First-principles data

a-HfO2 on monolayer WSe2, W atom (bonded to 1 H at 1.88 Å and 5 Se at 2.49 to 2.53 Å; bonded to the added H; 3.1 Å into the monolayer WSe2 from the other interface) at a Se vacancy with added 2 H (charge -1; spin moment 1 μB; 2.0 Å into the monolayer WSe2 from the interface) in a stack
functional: PBEsol ΔSCF on HSE06+D3(BJ) geometries
remark: atoms' shifts narrowly missed their lab check; one small model of the interface; the mean of any spin-split line
W 4f CLS referenced to the mean line inside the monolayer WSe2 without the defect: -0.51 eV

2H-WSe2 (P6_3/mmc), H_i-Ta_W pair, 2H polytype, at the measured lattice, charge 0, atom: W with 1 H at 1.89 Å and 6 Se at 2.52 to 2.56 Å, 1.9 Å from the defect
functional: PBEsol ΔSCF on r2SCAN geometries
remark: such values missed their lab check, which had only other elements
ΔEB(W 4f) relative to the perfect crystal: 0.29 eV

monoclinic HfO2(010) between W(110) electrodes with 5.6 more O per nm², W atom (bonded to 1 H at 1.84 Å and 10 W at 2.65 to 3.18 Å; bonded to the added H; 2.1 Å into the electrode from the electrode's outer plane) at interstitial H (3.3 Å into the electrode from the electrode's outer plane) in a stack
functional: PBEsol ΔSCF on r2SCAN geometries
remark: atoms' shifts narrowly missed their lab check; one small model of the interface
W 4f core-level shift relative to the same atom in the defect-free structure: 0.09 eV
contribution of initial-state effects to the tungsten 4f XPS shift compared with the same atom without the defect: 0.12 eV
ΔEB^final(W 4f), screening term only, vs. the same atom without the defect: -0.03 eV